Q: What does rev-vdW-DF2 give for the band of the symmetric C-H stretch of CH3 bonded to Si (3 modes per cell) at the reacting site before the step O-SiMe3* + Al2Me6 → O-Al2Me5* + SiMe4 (earlier: SiMe3(NMe2) binds at O-H and loses NMe2 as HNMe2) on α-cristobalite SiO2(101) with a single-silanol density of 4.9 nm⁻² (slab model with a cell area of 1.6 nm²) (remark: such values missed their lab check in r2SCAN+rVV10)?
A: The intensity-weighted mean harmonic frequency is 2931 cm-1.

Q: What does DFT (PBEsol) give for a zb-Al0.75Sc0.25N supercell whose cation sublattice is 8.33% silicon and whose anion sublattice is 8.33% carbon (cell and ions relaxed to zero stress, single Al32Sc12Si4C4N44 SQS cell) (remark: not checked against measurements)?
A: The ΔE vs. wurtzite (B4) is 96.6 meV per formula unit.

Task: estimate the r2SCAN+rVV10 result for SiMe3Cl adsorbed on bare 4H-SiC(11-20) (coverage 0.93 per nm², intact) (remark: at best metastable, as a reacted form is lower in r2SCAN+rVV10).
Answer: E_def,surf 0.12 eV, adsorbate deformation energy 0.12 eV, interaction energy of the deformed adsorbate and surface -1.13 eV and adsorption energy contribution from nonlocal vdW correlation -0.38 eV

Task: estimate the rev-vdW-DF2 result for the reaction Rh(acac)(cod)* → Rh(acac)* + cod* on Rh(211) precovered with 5.6 Al per nm² (1.78 nm² cell, acac: acetylacetonate, cod: 1,5-cyclooctadiene) (remark: this method missed its lab check on clean surfaces' barriers; it may split as it lands).
Answer: transition-state energy relative to the adsorbed reactant 0.90 eV

Task: estimate the DD-PBE0 on HSE06 geometries result for Mg on Al's site next to Zn on Al's site in alpha-Al2O3 in R-3c (charge +1, spin 3/2, about C1 symmetry, nucleus: O with 3 Al at 1.88 to 2.05 Å, 6.18 Å from the atom with the most spin).
Answer: ¹⁷O isotropic hyperfine coupling constant -15.6 MHz, A_dip(¹⁷O) (A∥ = A_iso + 2A_dip) -38.0 MHz, quadrupolar coupling constant χ of oxygen-17 -12.6 MHz and spin density integrated over the atom's Voronoi cell 0.712 electrons

Task: estimate the r2SCAN on HSE06 geometries result for the (Ge_Ga + Cd_Ga) complex in wurtzite GaN in P63mc (charge +1, spin 1/2, about C1 symmetry, nucleus: N with 3 Ga at 1.94 to 1.95 Å and 1 Cd at 2.27 Å, with the most spin).
Answer: CQ(¹⁴N) 2.02 MHz and spin density integrated over the atom's Voronoi cell 0.376 electrons

Task: estimate the r2SCAN+rVV10 result for an antiparallel bilayer of GaSe-type AlSe on PtSe2 in AbC CbbC stacking (stacking written from the bottom layer up, anion sites capitalized, lattice mismatch fully accommodated by strain) (remark: not checked against measurements).
Answer: energy relative to AbC AccA stacking 72.53 meV per unit cell, d_int (distance between the layers' facing atomic planes) 3.927 Å and out-of-plane potential difference (top minus bottom, in vacuum) 86.1 mV

Q: What does hybrid DFT (HSE06) give for the (V_O + Si_Hf) complex in orthorhombic HfO2 in Pca21 (charge -1, spin 1/2, on the O site with 3 Hf at a mean 2.10 Å, about C1 symmetry, nucleus: O with 1 Si at 1.75 Å and 2 Hf at 2.08 to 2.24 Å, 1.75 Å from the atom with the most spin) (remark: the electron may be partly the host's own)?
A: The oxygen-17 hyperfine interaction tensor eigenvalue closest to zero is -10.3 MHz, the oxygen-17 hyperfine interaction tensor eigenvalue with the middle absolute value is -11.5 MHz, the ¹⁷O HFC principal value Aii (greatest in magnitude) is -27.6 MHz and the core correction A1c to the ¹⁷O Fermi-contact hyperfine coupling is 3.46 MHz.

Task: estimate the DFT (r2SCAN) result for Mo on one Ru site paired with F displaced from the center of a second, vacant Ru site in hexagonal Ru in P63/mmc (96-site cell, d_pair = 3.54 Å, site-to-site distance 4.27 Å, 3 host neighbors in common, CN(F–Ru) = 3).
Answer: d_min(F-Ru) 2.14 Å and offset Δr(F) from the lattice site 0.75 Å

Task: estimate the PBEsol ΔSCF on r2SCAN+rVV10 geometries result for a Cl atom (bonded to Ta) of intact adsorbed TaCl5 on W(110) (clean surface) (adsorbate coverage of 0.88 per nm²) (remark: its lab check passed, but had no case like this; partly dissociated, with a bond stretched by over 18%; at best metastable, as a reacted form is lower; a charge-transfer final state, so the main line may lie higher).
Answer: BE(Cl 2p3/2) relative to the Fermi edge with single-line experimental calibration 198.35 eV

Task: estimate the LAK on r2SCAN geometries result for a Ga atom (neighbours O at 1.81, 1.89, 2.10 and 2.14 Å; H at 1.60 Å; nearest metal Ga at 2.96 Å; 1.6 Å from the defect) at interstitial H (charge -1; as H on metal; nearest metals Ga at 1.6 Å, Zn at 1.8 Å, Ga at 2.9 Å, Ga at 3.2 Å and Zn at 3.2 Å) in gallium zinc oxide (amorphous, 2 Ga per 1 Zn) (remark: such values missed their lab check; a learned potential made the glass; usually not the lowest form at this charge).
Answer: ⁷¹Ga quadrupole coupling constant (C_Q) -31.8 MHz and asymmetry ηQ of the quadrupole coupling tensor 0.53

Q: What does LAK on r2SCAN geometries give for an In atom (bonded to 6 O at 2.12 to 2.31 Å) in amorphous 2:1:2 indium-gallium-zinc oxide (pristine structure from quench run 6) (remark: such values missed their lab check, which had only other elements; a learned potential made the glass)?
A: The C_Q(¹¹⁵In) is -95 MHz.

Task: estimate the DFT (r2SCAN) result for Sn on In's site with added F near the interface of amorphous HfO2 on amorphous In2O3 (3.0 Å into the amorphous In2O3 from interface 1) (remark: one site in one model; shallow levels aren't counted).
Answer: stable charge state q at EF = EV (amorphous In2O3) 1 e and thermodynamically stable charge state for EF at the a-In2O3 CBM 0.00 e

Q: What does DFT (PBEsol) give for antipolar orthorhombic (Pbca) ZrO2 with La on 6.25% of the cation sites, Sc on 6.25% of the cation sites and compensating vacancies on 3.12% of the O sites (stress-free, one quasi-random Zr28La2Sc2O62 cell) (remark: not checked against measurements)?
A: The shortest cell edge in the pseudocubic setting is 5.041 Å, the intermediate pseudocubic lattice constant is 5.121 Å and the length of the longest pseudocubic cell edge is 5.262 Å.

Task: estimate the r2SCAN with semicore states result for a Zn atom (bonded to 4 O at 1.91 to 2.02 Å) in amorphous 3:2:1 indium-gallium-zinc oxide (pristine structure from quench run 4) (remark: such values missed their lab check; a learned potential made the glass).
Answer: ⁶⁷Zn quadrupolar coupling constant C_Q -16.8 MHz

Task: estimate the r2SCAN+rVV10 on rescaled r2SCAN geometries result for oxygen trapped by the tantalum vacancy in hexagonal TaSi2 in P6222 (remark: not checked against measurements).
Answer: common logarithm of the vacancy content per matrix atom that puts half of the O in O–vacancy complexes at 100 °C -25.1, common logarithm of the vacancy content per matrix atom that puts half of the O in O–vacancy complexes at 400 °C -14.2 and common logarithm of the vacancy content per matrix atom that puts half of the O in O–vacancy complexes at 800 °C -9.1

Q: What does LAK on r2SCAN geometries give for an O atom (bonded to 2 In and 1 Ga; 3.50 Å from the defect) at an O vacancy with one H 3.6 Å away (charge -1; as H on metal; the missing O was bonded to 3 In and 1 Ga; the metals nearest to the vacant site are Ga at 1.3 Å, In at 1.7 Å, In at 2.6 Å, In at 2.6 Å and In at 3.7 Å) in indium gallium oxide (amorphous, 3 In per 1 Ga) (remark: such values missed their lab check; a learned potential made the glass; metals trap two of the electrons, and in HSE06 such forms are almost never as stable as charge +1)?
A: The ¹⁷O NMR quadrupolar coupling parameter C_Q is 5.19 MHz.

Task: estimate the r2SCAN+rVV10 result for the etch step *TiCl3 + *Cl → TiCl4(g) (the Ti is an adatom, and takes Cl from the terrace) on (0001) surface of titanium carrying 3.4 Cl per nm² on the terrace (in-plane supercell area: 1.19 nm2) (remark: not checked against measurements; r2SCAN+rVV10's magnetism here may be an artefact; the products lie above the transition state; the saddle covers only part of the step).
Answer: activation barrier 0.29 eV and highest overall barrier between any state and a later state, with the desorption step counted 5.43 eV

Q: What does r2SCAN+rVV10 give for antipolar orthorhombic (Pbca) ZrO2 with Sr on 3.12% of the cation sites and Nb on 6.25% of the cation sites (stress-free, one quasi-random Zr29Nb2SrO64 cell)?
A: The cell volume per cation is 33.76 Å³.

Q: What does r2SCAN+rVV10 give for SiI4(ads) on bare cubic-phase TaN(100), distorted (undissociated, 0.65 molecules/nm²) (remark: partly dissociated, with a bond stretched by over 18%; the thin slab distorts; the surface is metastable, as it has a lower form; at best metastable, as a reacted form is lower in r2SCAN+rVV10)?
A: The adsorbate net charge from Bader analysis is -0.86 e and the adsorption-induced work function change is 0.99 eV.

Task: estimate the r2SCAN on HSE06 geometries result for Fe_In in ZB InP (charge -1, spin 2, about D2d symmetry, nucleus: In with 4 P at 2.56 Å, 8.34 Å from the atom with the most spin, mean of 4 alike) (remark: the isotropic part lacks core polarization; in a test radical the isotropic part was over 25% off the all-electron value).
Answer: isotropic part of the ¹¹⁵In hyperfine interaction 3.18 MHz and anisotropic ¹¹⁵In hyperfine interaction constant b (A∥ = a + 2b) 0.20 MHz

Q: What does DFT-LDA give for RuAl (CsCl-type) Σ7(321)[-111] STGB with Mn substituted for Al (areal solute density 1.0 atoms/nm²) (remark: the solute's site lies off the boundary plane)?
A: The Mn impurity moment is 2.43 μB.

Q: What does G0W0@ωB97X-D3(BJ)//ωB97X-D3(BJ) give for gaseous Se(NCO)2 (name: bis(isocyanato)selenium)?
A: The ionization energy of occupied level 1, counted from the highest, degenerate levels grouped is 9.3 eV, the ionization energy of occupied level 2, counted from the highest, degenerate levels grouped is 11.5 eV, the ionization energy of occupied level 3, counted from the highest, degenerate levels grouped is 11.7 eV, the ionization energy of occupied level 4, counted from the highest, degenerate levels grouped is 12.8 eV, the ionization energy of occupied level 5, counted from the highest, degenerate levels grouped is 13.2 eV and the ionization energy of occupied level 6, counted from the highest, degenerate levels grouped is 15.2 eV.

Q: What does BEEF-vdW on rev-vdW-DF2 geometries give for an ordered monolayer of the phosphonic acid C10H6F17O3P (R-PO(OH)2 → RPO3H* + ½ H2, R = 1H,1H,2H,2H-perfluorodecyl) on unmodified iridium (111) (remark: this kind of calculation missed its lab check)?
A: The most stable coverage by energy per molecule (among 2.24, 2.62 and 3.14) is 3.14 molecules/nm².

Task: estimate the r2SCAN+rVV10//rev-vdW-DF2 result for the reaction cyclo[C(CH3)(SiI2)CHCHCHCH]* → cyclo[C(CH3)(SiI)CHCHCHCH]* + I* on Si-terminated ZrSi2(021) (axes c < a < b) (remark: the same calculation in rev-vdW-DF2 missed its lab check; the saddle has no imaginary mode on a rigid slab; the barrier may be too low, as DFT didn't follow the whole path).
Answer: transition-state energy relative to the adsorbed reactant 0.33 eV

Task: estimate the DFT (r2SCAN) result for an O atom (bonded to 1 Ga and 3 Zn; 3.83 Å from the defect) at interstitial H (charge +1; as a hydroxyl; nearest metals Zn at 2.4 Å, Zn at 2.5 Å, Zn at 2.6 Å, Zn at 2.6 Å and Ga at 2.8 Å) in gallium zinc oxide (amorphous, 1 Ga per 5 Zn) (remark: not checked against measurements; a learned potential made the glass; without the cell's charged background, about 0.2 eV higher per unit of positive charge; with the core hole its sign may differ).
Answer: initial-state O 1s core-level shift (CLS) from the mean O binding energy in the defect-free film 0.44 eV and initial-state O 1s core-level binding energy shift relative to the same atom in the defect-free structure 0.10 eV

Q: What does harmonic transition-state theory on RPBE//rev-vdW-DF2 give for the reaction CH3CH(CH3)OH* → CH3C(CH3)OH* + H* on Mo(110) precovered with 3.6 PF3 per nm² (1.12 nm² cell) (remark: may be too fast, as any rise to the separated fragments isn't counted)?
A: The log₁₀ of the forward rate constant kf (s⁻¹) at 200 °C is -0.6, the log₁₀ of the forward rate constant kf (s⁻¹) at 300 °C is 1.6 and the log₁₀ of the forward rate constant kf (s⁻¹) at 400 °C is 3.2.

Q: What does LAK on r2SCAN geometries give for an O atom (bonded to 2 In, 1 Ga and 1 Zn; 3.00 Å from the defect) at interstitial H (charge +1; as a hydroxyl; nearest metals In at 2.6 Å, Ga at 2.7 Å, In at 2.7 Å, In at 2.9 Å and In at 3.0 Å) in amorphous 3:1:1 indium-gallium-zinc oxide (remark: such values missed their lab check; a learned potential made the glass)?
A: The ¹⁷O NMR quadrupolar coupling parameter C_Q is -1.98 MHz.

Task: estimate the ωB97M-V/SMD//B3LYP-D4 result for the Si(OH)3-OGe(OH)3 + H3PO4 + H3O⁺ reaction (aqueous, Si-O cleavage, SiGe oxide cluster model) (1 M pre-complexed etchant, +3 explicit H2O, associative route) (remark: this method missed its lab check).
Answer: ΔE_elec of the product complex vs. separated reactants -61.8 kJ/mol

Task: estimate the PBE0-D3(BJ)//ωB97X-D3(BJ) result for the prereaction complex for gas-phase formation of Ru(NH2)3Cl and HCl from Ru(NH2)2Cl2 and NH3 by protonolysis (S = 0) (remark: not checked against measurements).
Answer: enthalpy at 298 K with respect to the infinitely separated reactants -132.9 kJ/mol

Task: estimate the r2SCAN on r2SCAN+rVV10 geometries result for 2H-MoTe2 (P63/mmc) with V on 3.12% of the Mo sites (4.1×10²⁰ cm⁻³) (bulk layered crystal, periodic array of neutral dopants, at the undoped r2SCAN+rVV10 lattice, no spin-orbit coupling) (remark: not checked against measurements; the moment in the relaxation may come from a coarse k-mesh).
Answer: total moment μ_tot per dopant 0.12 μB

Q: What does DD-PBE0 on HSE06 geometries give for the (In_Ga + Ca_Ga) complex in β-Ga2O3 (charge +1, spin 1, on the Ga site with 6 O at a mean 2.00 Å and the Ga site with 6 O at a mean 2.00 Å, about C1 symmetry, nucleus: Ga with 4 O at 1.80 to 1.91 Å, 1.91 Å from the atom with the most spin)?
A: The CQ(⁶⁹Ga) is 35.8 MHz and the spin density integrated over the atom's Voronoi cell is -0.005 electrons.